At the PET-OMat-S (machine-learned potential) level, orthorhombic SrCaMn$_{2}$O$_{5}$ [Pmmm] shows a lowest zone-center optical phonon frequency (negative if imaginary) of -133.1 cm⁻¹.
According to DFT-LDA, trigonal ordered Sn$_{0.25}$Si$_{0.75}$ [P3m1] (with the lattice vectors of GeSi$_{3}$) has a lowest zone-center optical phonon frequency (negative if imaginary) of 37.01 cm⁻¹.